When a Ni-for-Cu substitution (Ni_Cu) (site 2 of 3) in Pd₄AuCu₃ (P4/mmm) (1 in 12) is calculated with DFT (r2SCAN), the energy of substitution is 0.36 eV.
We ran optPBE-vdW on a Hg-for-Ga substitution (Hg_Ga) in Ca₄Ag₂InGa (R3̄m) (1 in 4) (remark: doubtful: it includes the strain energy of another functional's geometry) and found that its energy of substitution is -0.19 eV.
We ran PET-MAD-S 1.6 (machine-learned potential) on a Sc-for-W substitution (Sc_W) in WAlO₄ (Cmmm) (1 in 4) and found that its energy of substitution is -3.62 eV.
We ran rev-vdW-DF2 on a Bi-for-Se substitution (Bi_Se) (site 1 of 4) in 6R-TaSe₂ (1 in 16) (remark: doubtful: it includes the strain energy of another functional's geometry) and found that its energy of substitution is 1.86 eV.
When B substituting for O in cubic perovskite SrFeO3 (Pm-3m) (1 in 24) is calculated with hybrid DFT (HSE06) (remark: doubtful: it includes the strain energy of another functional's geometry), the energy of substitution is -5.24 eV.
When a Se-for-Ru substitution (Se_Ru) in Ba₂LaRuO₆ (R3̄) (1 in 4) is calculated with DFT (PBEsol) (remark: not the ground state), the energy of substitution is 0.89 eV.
We ran DFT (r2SCAN) on an As-for-Ge substitution (As_Ge) in cubic inverse perovskite Ca₃GeO (1 in 8) (remark: doubtful) and found that its energy of substitution is -0.77 eV.
When a Ni-for-Pd substitution (Ni_Pd) in Y₂RhPd (P4/mmm) (1 in 8) is calculated with DFT (r2SCAN), the energy of substitution is 1.25 eV.
When a Ga-for-Mg substitution (Ga_Mg) (site 1 of 2) in beta-MgMoO₄ (1 in 8) is calculated with DFT (r2SCAN), the energy of substitution is 4.09 eV.
When an Y-for-Sc substitution (Y_Sc) in ScRh₃B₄ (P6₃/m) (1 in 4) is calculated with MS0 (remark: doubtful: it includes the strain energy of another functional's geometry), the energy of substitution is 0.81 eV.
When In substituting for Zn in Zn2Sn2PSb3 (C2) (1 in 8) is calculated with DFT (LDA) (remark: doubtful: it includes the strain energy of another functional's geometry), the energy of substitution is 0.42 eV.
We ran DFT (PBEsol) on a Si-for-Al substitution (Si_Al) in In₃Al₂P₅ (C2/m) (1 in 6) (remark: doubtful) and found that its energy of substitution is 0.49 eV.
When a S-for-Cl substitution (S_Cl) (next to 1 V) in K₂VCl₃F (Immm) (1 in 15) is calculated with hybrid DFT (HSE06) (remark: not the ground state), the energy of substitution is 1.78 eV.
We ran DFT (PBEsol) on a Bi-for-Te substitution (Bi_Te) in Cs₂Mn₃Te₄ (Ibam) (1 in 16) (remark: not the ground state; doubtful: it relaxed to a cell whose proportions differ from the given one's by over 8%) and found that its energy of substitution is 1.46 eV.
We ran DFT (PBEsol) on a Pt-for-Ir substitution (Pt_Ir) (6-fold site) in La₃Ir₇Pd₂ (C2/m) (1 in 21) and found that its energy of substitution is -0.75 eV.
We ran DFT (PBEsol) on a Sr-for-Ba substitution (Sr_Ba) (10-fold site) in Ba₂V₃O₉ (P2₁) (1 in 4) and found that its energy of substitution is 0.13 eV.